{"formula": "In₃ScO₆", "sg": "R-3", "xc": "mTASK", "calculated energy gap [eV]": 3.61}
{"formula": "TlPF₆", "sg": "R-3m", "xc": "GW (G₀W₀@r2SCAN)", "calculated direct band gap [eV]": 10.21}
{"formula": "Zn₂Hg₄Se₅Te", "sg": "P3m1", "case": "+2% biaxial strain in the (10-10) plane", "xc": "PET-MAD-S 1.6 (machine-learned potential)", "remark": "without LO-TO splitting", "maximum zone-center phonon frequency (no LO-TO splitting) [cm⁻¹]": 211}
{"formula": "Au₃Ag₂In", "sg": "P-6m2", "xc": "PET-OMat-S (machine-learned potential)", "formation energy per atom [eV atom⁻¹]": 0.01}
{"formula": "Nb3Ru4Al", "sg": "I4/mmm", "xc": "SevenNet-0 (machine-learned potential)", "formation energy per atom [eV atom⁻¹]": -0.40}
{"formula": "Cd₂SSe", "sg": "I-42d", "xc": "GGA-PBEsol", "frequency of the lowest Γ-point optical mode (negative values denote imaginary frequencies) [cm⁻¹]": 45.19, "mean κ_lat (T = 300 K) [W m⁻¹ K⁻¹]": 9.056, "lattice contribution to the thermal conductivity normal to the c axis at 300 K [W m⁻¹ K⁻¹]": 8.711, "lattice thermal conductivity κ_L along c at 300 K [W m⁻¹ K⁻¹]": 9.746, "average lattice thermal conductivity of the isotopically pure crystal at 300 K [W m⁻¹ K⁻¹]": 9.368}
{"formula": "NbRuPtPd", "sg": "Pmmm", "xc": "HSE", "formation energy per atom [eV atom⁻¹]": -0.53}
{"formula": "BeMg₃SeTe₃", "sg": "Cm", "xc": "PET-OMAD-S (machine-learned potential)", "remark": "without LO-TO splitting", "maximum zone-center phonon frequency (no LO-TO splitting) [cm⁻¹]": 426}
{"formula": "RuB", "sg": "P-6m2", "xc": "GGA-PBEsol", "density of electronic states g(E) within roughly 0.2 eV on either side of the Fermi level [states/eV per atom]": 0.269, "mean Fermi speed [10⁵ m/s]": 6.753, "shear modulus (VRH average) [GPa]": 194.6, "Hill-averaged Young's modulus [GPa]": 488.6, "elastic stiffness coefficient c11 [GPa]": 569.5, "elastic stiffness coefficient c12 [GPa]": 202.0}
{"formula": "Mg4RhAg", "sg": "P4/mmm", "case": "at 1.5 GPa", "xc": "HSE", "frequency of the lowest Γ-point optical mode (negative values denote imaginary frequencies) [cm⁻¹]": 68.07}
{"formula": "FeSi-type RuSi", "case": "-3% biaxial strain in the (111) plane", "xc": "GAM", "energy difference ΔE with respect to the unstrained lattice [meV/atom]": 41.91, "average in-plane stress (tensile positive) [GPa]": -17.98}
{"formula": "La₂RuPtSi₆", "sg": "Amm2", "xc": "GGA-PBEsol", "formation energy per atom [eV atom⁻¹]": -0.86}